DFT results

bare Cu(111), reaction [CH3O3S]* + Ru(EtCp)2 → EtCp* + [CH3O3S]Ru(EtCp) (Ru(EtCp)2 = bis(ethylcyclopentadienyl)ruthenium) at a full inhibitor layer of methanesulfonic acid (bound by MeSO3H → CH3SO3* + ½ H2; 5.4 per nm²), 1.48 nm² cell, gas at 10 Pa
functional: transition-state theory on rev-vdW-DF2//r2SCAN+rVV10
remark: not checked against measurements; a higher saddle may lie on the way; a surface atom is drawn up, over an unknown barrier; an inhibitor lifts off the surface, over an unknown barrier; from a constrained structure, not a true saddle; the reference layer relaxed to a lower form; the true top may be higher; with estimated vibrations
Arrhenius activation energy for reaction from the adsorbed state (250 °C): 3.63 eV
base-10 logarithm of the unimolecular rate constant from the adsorbed state in s⁻¹ at 250 °C: -21.1
log10 of the reactive uptake coefficient at 250 °C: -34.8

amorphous SiO2 surface bearing 4.1 OH groups per nm², reaction O-H* + AlMe3 → O-AlMe2* + CH4 (AlMe3 = trimethylaluminium), 1.45 nm² cell, gas at 10 Pa
functional: transition-state theory on rev-vdW-DF2//r2SCAN+rVV10
remark: this method missed its lab check on sticking probabilities; one patch of a glass that a learned potential made; the slab has a lower form
Arrhenius activation energy for reaction from the adsorbed state (250 °C): 0.07 eV
base-10 logarithm of the unimolecular rate constant from the adsorbed state in s⁻¹ at 250 °C: 12.2
log10 of the reverse rate constant in s⁻¹ at 250 °C: -5.1
log10 of the reactive uptake coefficient at 250 °C: 0.0

bare TiN(100) slab, reaction Ru(EtCp)(dmpd) → Ru(EtCp)* + dmpd* (Ru(EtCp)(dmpd) = (2,4-dimethylpentadienyl)(ethylcyclopentadienyl)ruthenium) at a full inhibitor layer of acetylacetone (enol) (bound by Hacac → C5H7O2* + ½ H2; 3.4 per nm²), less one molecule per cell,, 1.78 nm² cell, gas at 10 Pa
functional: transition-state theory on optB88-vdW//r2SCAN+rVV10
remark: not checked against measurements; from a constrained structure, not a true saddle; its electronic state is in doubt; with estimated vibrations
Arrhenius activation energy for reaction from the adsorbed state (250 °C): 5.00 eV
base-10 logarithm of the unimolecular rate constant from the adsorbed state in s⁻¹ at 250 °C: -34.6

amorphous Al2O3 surface bearing 7.2 OH groups per nm², reaction O-H* + MoO2Cl2 → O-MoO2Cl* + HCl at a full inhibitor layer of HCOOH (bound by HCOOH + OH* → CHO2* + H2O; 4.5 per nm²), 1.11 nm² cell, gas at 10 Pa
functional: transition-state theory on r2SCAN+rVV10
remark: not checked against measurements; an unconfirmed saddle; one patch of a glass that a learned potential made; the slab has a lower form; with estimated vibrations
Arrhenius activation energy for reaction from the adsorbed state (400 °C): 1.68 eV
log10 of the frequency factor for reaction of the adsorbed molecule in s⁻¹ at 400 °C: 13.2
base-10 logarithm of the unimolecular rate constant from the adsorbed state in s⁻¹ at 400 °C: 0.7
log10 of the reverse rate constant in s⁻¹ at 400 °C: 10.9
log10 of the reactive uptake coefficient at 400 °C: -9.9

amorphous Si3N4 with 4.3 NH2 and 4.3 NH per nm², carrying the product of Ru(tmm)(CO)3 → Ru(tmm)(CO)2* + CO, reaction Ru(tmm)(CO)2* + H2 → Ru(tmm)(CO)2(H2) (which leaves the surface), 1.16 nm² cell, gas at 10 Pa
functional: transition-state theory on HSE06-D3(BJ)//r2SCAN+rVV10
remark: not checked against measurements; a higher saddle may lie on the way; its edge-sharing tetrahedra may be unusually reactive; one patch of a glass that a learned potential made; the slab has a lower form
Arrhenius activation energy for reaction from the adsorbed state (250 °C): 1.05 eV
base-10 logarithm of the unimolecular rate constant from the adsorbed state in s⁻¹ at 250 °C: 2.7
log10 of the reverse rate constant in s⁻¹ at 250 °C: 5.8
log10 of the reactive uptake coefficient at 250 °C: -10.3

amorphous HfO2 surface bearing 6.7 OH groups per nm², reaction O-H* + Hf(NEtMe)4 → O-Hf(NEtMe)3* + HNEtMe (Hf(NEtMe)4 = tetrakis(ethylmethylamido)hafnium) at a full inhibitor layer of bis(dimethylamino)dimethylsilane (bound by SiMe2(NMe2)2 + H* → SiC4H12N* + C2H7N; 1.7 per nm²), 1.19 nm² cell, gas at 10 Pa
functional: transition-state theory on HSE06-D3(BJ)//r2SCAN+rVV10
remark: not checked against measurements; a surface atom is drawn up, over an unknown barrier; an unconfirmed saddle; one patch of a glass that a learned potential made; with estimated vibrations
Arrhenius activation energy for reaction from the adsorbed state (250 °C): 1.78 eV
base-10 logarithm of the unimolecular rate constant from the adsorbed state in s⁻¹ at 250 °C: -6.1
log10 of the reverse rate constant in s⁻¹ at 250 °C: 3.5
log10 of the reactive uptake coefficient at 250 °C: -16.6

amorphous TiO2 surface bearing 4.1 OH groups per nm², reaction O-H* + Hf(NMe2)4 → O-Hf(NMe2)3* + HNMe2 (Hf(NMe2)4 = tetrakis(dimethylamido)hafnium) at a full inhibitor layer of bis(dimethylamino)dimethylsilane (bound by SiMe2(NMe2)2 + H* → SiC4H12N* + C2H7N; 2.0 per nm²), less one molecule per cell,, 1.46 nm² cell, gas at 10 Pa
functional: transition-state theory on optB88-vdW//r2SCAN+rVV10
remark: not checked against measurements; an unconfirmed saddle; one patch of a glass that a learned potential made; with estimated vibrations
Arrhenius activation energy for reaction from the adsorbed state (250 °C): 0.74 eV
base-10 logarithm of the unimolecular rate constant from the adsorbed state in s⁻¹ at 250 °C: 5.9
log10 of the reverse rate constant in s⁻¹ at 250 °C: 6.1
log10 of the reactive uptake coefficient at 250 °C: 0.0

W(110) (clean surface), reaction Hf(MeCp)2Me(OMe) → C14H19HfO* + H* (by C-H scission; Hf(MeCp)2Me(OMe) = methoxo(methyl)bis(methylcyclopentadienyl)hafnium) at a full inhibitor layer of 3-hexyne (bound by hexyne → C6H9* + ½ H2; 3.4 per nm²), 1.48 nm² cell, gas at 10 Pa
functional: transition-state theory on rev-vdW-DF2//r2SCAN+rVV10
remark: not checked against measurements; with estimated vibrations
Arrhenius activation energy for reaction from the adsorbed state (250 °C): 1.77 eV
base-10 logarithm of the unimolecular rate constant from the adsorbed state in s⁻¹ at 250 °C: -6.4
log10 of the reactive uptake coefficient at 250 °C: -20.1

Ru(0001) (clean surface), reaction MoO2Cl2 → MoOCl2* + O* at a full inhibitor layer of butanethiol (bound by BuSH → C4H9S* + ½ H2; 5.7 per nm²), 1.57 nm² cell, gas at 10 Pa
functional: transition-state theory on optB88-vdW//r2SCAN+rVV10
remark: not checked against measurements; from a constrained structure, not a true saddle; the inhibitors move aside, over an unknown barrier; the top may be a constrained point on the way into the layer; with estimated vibrations
Arrhenius activation energy for reaction from the adsorbed state (400 °C): 2.08 eV
base-10 logarithm of the unimolecular rate constant from the adsorbed state in s⁻¹ at 400 °C: -3.0
log10 of the reverse rate constant in s⁻¹ at 400 °C: -1.2
log10 of the one-way (forward) rate per site in s⁻¹ at 400 °C, with no reverse reaction: -10.7

Mo(110) (clean surface), reaction [C4H10O3P]* + Mo(PhEt)2 → [C4H10O3P]Mo(PhEt)* + PhEt (Mo(PhEt)2 = bis(ethylbenzene)molybdenum) at a full inhibitor layer of butylphosphonic acid (bound by BuPO3H2 → PC4H10O3* + ½ H2; 5.9 per nm²), 1.54 nm² cell, gas at 10 Pa
functional: transition-state theory on rev-vdW-DF2//r2SCAN+rVV10
remark: not checked against measurements; a structure isn't fully relaxed; from a constrained structure, not a true saddle; with estimated vibrations
Arrhenius activation energy for reaction from the adsorbed state (250 °C): 7.36 eV
base-10 logarithm of the unimolecular rate constant from the adsorbed state in s⁻¹ at 250 °C: -58.5
log10 of the reactive uptake coefficient at 250 °C: -73.8